Computed values

Task: estimate the r2SCAN+rVV10 result for the neutral Ge vacancy (site 1 of 5) in monoclinic CGe₇ (C2/m) (32-atom supercell, C-rich conditions) (remark: doubtful: it includes the strain energy of another functional's geometry).
Answer: formation energy 2.31 eV

Q: What does MACE-MPA-0 (machine-learned potential) give for the neutral O vacancy (site 4 of 6) in monoclinic La₂LuO₆Sc (Pm) (30-atom supercell, referenced to the pure elements)?
A: The formation energy is 5.25 eV.

Q: What does rev-vdW-DF2 give for a neutral Pt-on-Sn antisite defect in trigonal PtS₄Se₂Sn₂ (P-3m1) (36-atom supercell, referenced to the pure elements)?
A: The formation energy is -0.29 eV.

Task: estimate the r2SCAN+SOC result for the neutral Pd vacancy (site 1 of 2) in D024 Pd₃Th (32-atom supercell, Pd-rich conditions) (remark: doubtful: it includes the strain energy of another functional's geometry).
Answer: formation energy 1.91 eV

Q: What does DFT-PBE give for a neutral Sn-on-Ge antisite (site 1 of 2) in SnGe2SiO8 (Cmm2) (24-atom cell, from the pure elements)?
A: The formation energy is 0.43 eV.

Q: What does DFT-PBEsol give for the neutral Mo vacancy in a sheet of molybdenum(IV) telluride (36-atom supercell, Te-rich conditions) (remark: doubtful: it includes the strain energy of another functional's geometry)?
A: The formation energy is 3.41 eV.

Q: What does RPBE give for a neutral Al vacancy (14-fold site) in IrCo2Ni3Al6 (I4/mmm) (24-atom cell, from the pure elements) (remark: doubtful: it includes the strain energy of another functional's geometry)?
A: The formation energy is 2.50 eV.

Q: What does DFT-PBEsol give for the neutral P vacancy in skutterudite nickel triphosphide (32-atom supercell, Ni-rich conditions)?
A: The formation energy is 1.32 eV.

Q: What does SevenNet-0 (machine-learned potential) give for the neutral Mg vacancy in chalcopyrite MgP₂Sn (32-atom supercell, referenced to the pure elements)?
A: The formation energy is 3.05 eV.

Q: What does SevenNet-0 (machine-learned potential) give for the neutral O vacancy (site 1 of 2) in orthorhombic ordered Ge₀.₅Si₀.₅O₂ (C222₁) (24-atom supercell, referenced to the pure elements)?
A: The formation energy is 4.25 eV.

Q: What does PET-OMat-S (machine-learned potential) give for the neutral Sc vacancy (site 1 of 3) in orthorhombic InN₇Sc₆ (Immm) (28-atom supercell, referenced to the pure elements)?
A: The formation energy is 9.16 eV.

Task: estimate the DFT-r2SCAN result for a neutral S interstitial in monoclinic ordered CdS₀.₄Se₀.₂Te₀.₄ (Cm) (30-atom supercell, referenced to the pure elements).
Answer: formation energy 0.94 eV

Task: estimate the DFT-PBEsol result for the neutral O vacancy (site 1 of 2) in rhombohedral ordered Ga₀.₅Al₁.₅O₃ (R3) (40-atom supercell, referenced to the pure elements) (remark: doubtful: it includes the strain energy of another functional's geometry).
Answer: formation energy 5.61 eV

Q: What does DFT-PBE give for the neutral C vacancy (site 3 of 4) in trigonal ordered Ge₀.₅Si₂Sn₀.₅C₂ (P3m1) (30-atom supercell, referenced to the pure elements)?
A: The formation energy is 2.80 eV.

Q: What does DFT-PBE give for a neutral Nb-on-Ta antisite defect in hexagonal ordered Ta₀.₅Nb₀.₅N (P-6m2) (48-atom supercell, referenced to the pure elements) (remark: doubtful: it includes the strain energy of another functional's geometry)?
A: The formation energy is -0.21 eV.

Task: estimate the DFT-PBEsol result for a neutral Cs-on-K antisite defect in tetragonal ordered Cs₀.₅K₀.₅HF₂ (I422) (referenced to the elemental phases, 32 atoms per supercell, biaxial ε∥ = -1.5% in (001)).
Answer: formation energy -0.21 eV

Q: What does DFT-PBE give for the neutral Tl vacancy in cubic thallium monochloride (Fm-3m) (32-atom supercell, Cl-rich conditions)?
A: The formation energy is 0.17 eV.

Task: estimate the PET-OMAD-S (machine-learned potential) result for a neutral Hg-on-Te antisite defect in trigonal ordered HgSe₀.₅Te₀.₅ (P3m1) (36-atom supercell, referenced to the pure elements).
Answer: formation energy 1.04 eV

Task: estimate the RPBE result for a neutral F interstitial in Ge3N4 (I-43d) (28-atom cell, N-rich) (remark: doubtful: it includes the strain energy of another functional's geometry).
Answer: formation energy 1.41 eV

Task: estimate the DFT-PBE result for neutral B at an interstitial site in monoclinic Al₄Cu₃ (C2/m) (35-atom supercell, Al-rich conditions).
Answer: formation energy 0.76 eV

Q: What does PBEsol+D3(BJ) give for the neutral C vacancy (next to 4 Ge) in tetragonal ordered Si₀.₅Ge₀.₅C (P-4m2) (32-atom supercell, referenced to the pure elements) (remark: doubtful: it includes the strain energy of another functional's geometry)?
A: The formation energy is 2.26 eV.

Task: estimate the MACE-MPA-0+D3(BJ) (machine-learned potential) result for the neutral W vacancy in hexagonal ordered W₀.₅Mo₀.₅Se₂ (P-6m2) (24-atom supercell, referenced to the pure elements).
Answer: formation energy 3.06 eV

Q: What does SevenNet-l3i5 (machine-learned potential) give for the neutral O vacancy (site 8 of 8) in orthorhombic ordered Sn₀.₇₅Ge₀.₂₅O₂ (Pmm2) (24-atom supercell, referenced to the pure elements)?
A: The formation energy is 3.88 eV.

Q: What does MACE-MPA-0 (machine-learned potential) give for a neutral In vacancy (site 2 of 3) in In3GaO6 (R3) (40-atom cell, from the pure elements)?
A: The formation energy is 7.35 eV.

Task: estimate the MACE-MPA-0 (machine-learned potential) result for the neutral W vacancy in tetragonal Al₆TiW (P4/mmm) (32-atom supercell, referenced to the pure elements).
Answer: formation energy 0.98 eV

Task: estimate the r2SCAN+rVV10 result for a neutral Si interstitial in rhombohedral HfSi₂Ta (R-3m) (28-atom supercell, referenced to the pure elements) (remark: doubtful: it includes the strain energy of another functional's geometry).
Answer: formation energy 1.86 eV

Task: estimate the MACE-MPA-0+D3(BJ) (machine-learned potential) result for the neutral Se vacancy (6-fold site) in rhombohedral Sc₂Se₂Te (R3m) (referenced to the elemental phases, 35 atoms per supercell, biaxial ε∥ = -1% in (0001)).
Answer: formation energy 4.22 eV

Task: estimate the DFT-PBE result for a neutral Si-on-Ti antisite defect in orthorhombic Si₄TaTi (Amm2) (30-atom supercell, referenced to the pure elements) (remark: doubtful: it includes the strain energy of another functional's geometry).
Answer: formation energy 3.77 eV

Q: What does DFT (LDA) give for the neutral Co vacancy in orthorhombic CoKO₂ (Cmme) (32-atom supercell, referenced to the pure elements)?
A: The formation energy is 2.86 eV.

Q: What does DFT-PBE give for neutral Cu at an interstitial site in monoclinic LaO₈Ta₂Y (C2) (24-atom supercell, referenced to the pure elements)?
A: The formation energy is 4.25 eV.

Task: estimate the DFT-r2SCAN result for a neutral Si-on-Ge antisite (next to 4 Si) in SnSi2Ge3 (P3m1) (24-atom cell, from the pure elements).
Answer: formation energy 0.06 eV

Q: What does PBE+D3 give for a neutral Sb interstitial in AuCuSb (Pmm2) (24-atom cell, from the pure elements) (remark: doubtful: it includes the strain energy of another functional's geometry)?
A: The formation energy is 2.52 eV.